crystal	symmetry	case	functional	lattice strain Δd/d$_{0}$ of the (001) planes [%]
Ba4PbO5	I4	+3% biaxial strain in the (001) plane	DFT (r2SCAN)	-2.031
InZrSc$_{2}$	P4/mmm	+1% biaxial strain in the (001) plane	DFT (r2SCAN)	-1.469
SnScTe	P4/nmm	+0.5% biaxial strain in the (001) plane	DFT (PBEsol)	-0.320
AgY$_{2}$Cd	P4/mmm	+1.2% biaxial strain in the (001) plane	DFT (r2SCAN)	-1.294
Cr4Ru	I4/m	-1% biaxial strain in the (001) plane	DFT (r2SCAN)	0.790
AlIr$_{2}$Sr$_{2}$Si	P4mm	-1.5% biaxial strain in the (001) plane	DFT (r2SCAN)	2.810
ordered Ge$_{0.25}$Si$_{0.75}$	P-4m2	-0.75% biaxial strain in the (001) plane	DFT (r2SCAN)	0.547
Ca$_{2}$SrBaSb$_{2}$O	I4mm	-1.2% biaxial strain in the (001) plane	hybrid DFT (HSE06)	0.921
Al$_{2}$InP$_{3}$	I-4m2	+1% biaxial strain in the (001) plane	DFT (r2SCAN)	-1.040
SnSi6C	P-42m	-2.4% biaxial strain in the (001) plane	DFT (r2SCAN)	1.923
bismuth oxytelluride	I4/mmm	-0.8% biaxial strain in the (001) plane	DFT (r2SCAN)	0.705
chalcopyrite-type ZGP	-	-0.5% biaxial strain in the (001) plane	DFT (r2SCAN)	0.439
CdSiN$_{2}$	I-42d	-2.4% biaxial strain in the (001) plane	DFT (r2SCAN)	3.219
PbMg$_{2}$SiSb$_{4}$	I-4	-0.8% biaxial strain in the (001) plane	DFT (r2SCAN)	0.963
TiGeO$_{4}$	I-4m2	-1% biaxial strain in the (001) plane	hybrid DFT (HSE06)	1.183
Al$_{6}$GaBN$_{8}$	P-4m2	+2% biaxial strain in the (001) plane	DFT (r2SCAN)	-2.130